DFT results

## In2SiSe (I-42d), (101) face
r2SCAN+rVV10 results
surface energy per unit area: 0.78 J m⁻²

## Gd2ZrO5 (P2_1/c), (21-1) face
r²SCAN results
surface energy per unit area: 0.98 J m⁻²

## Pt3Be2 (P-3m1), (10-13) face
r²SCAN results
surface energy per unit area: 2.17 J m⁻²

## ZrW2 (Fd-3m), (331) face
r²SCAN results
surface energy per unit area: 3.27 J m⁻²